Computed values

crystal  space group  functional  result
Na3B3O5(OH)2  Pnma  r2SCAN  shortest H–O bond length 0.98 angstrom; shortest B–O bond length 1.32 angstrom; shortest Na–O bond length 2.35 angstrom
FeNi4Pt  Cmmm  r2SCAN  nearest-neighbour Ni–Ni distance 2.46 angstrom; shortest Fe–Ni bond length 2.56 angstrom; shortest Fe–Pt bond length 2.56 angstrom
Tb2SnI2  R-3m  r²SCAN+rVV10  shortest Tb–Sn bond length 3.04 angstrom; shortest Tb–I bond length 3.17 angstrom
Sc8RuAg2  C2/m  r2SCAN  shortest Sc–Ru bond length 2.66 angstrom; shortest Sc–Ag bond length 2.71 angstrom